Computed values

rev-vdW-DF2//r2SCAN+rVV10 predicts that the reaction N-H* + N-SiH2Cl* → (N)2SiH2* + HCl (later ligand exchange; following N-H* + SiH2Cl2 → N-SiH2Cl* + HCl; the grafted Si is bonded to one NH of the surface) on β-Si3N4 (0001) surface with NH2 and NH densities of 6.0 and 6.0 nm⁻², respectively (surface cell area 1.50 nm²) (remark: r2SCAN+rVV10 missed its lab check on barriers; may be largely strain; other bonds change too; the path ends above the lowest product, and the step's own rise may be far lower) has a ΔE‡_overall, largest rise from any state to a subsequent one, desorption step included of 1.82 eV.
RPBE on rescaled rev-vdW-DF2 geometries predicts that out-diffusion of C toward the Si/Ti-terminated C54 TiSi2(131) surface (axes a < b < c, 1.4 C atoms/nm², from its most stable site 2.15 to 4.3 Å deep to that up to 2.15 Å deep) (remark: not checked against measurements) has a ZPE-uncorrected overall barrier of 0.57 eV.